Computed values

## TaPt2Se5Te (space group Cm), Sb substituting for Te, 1 in 6
rVV10 results
substitutional energy: 0.51 eV

## WMoCrC3 (space group P3m1), neutral W-on-Mo antisite, 24-atom cell
DFT (PBEsol) results
remark: doubtful: the average over energy may be far from the value at the Fermi level itself, and can even change the other way
density of states N(E) averaged over approximately EF ± 0.4 eV: 0.247 states/eV per atom

## Ga3AlP4 (space group C2221), Si substituting for Ga (site 1 of 2), 1 in 12
PET-OMAD-S (machine-learned potential) results
substitutional energy: 0.36 eV

## Mg2Pd3Sn3 (space group P63/mcm), (10-11) surface, 10.9 Å film
r2SCAN meta-GGA results
density of states N(E) averaged over approximately EF ± 0.2 eV: 0.376 states/eV per atom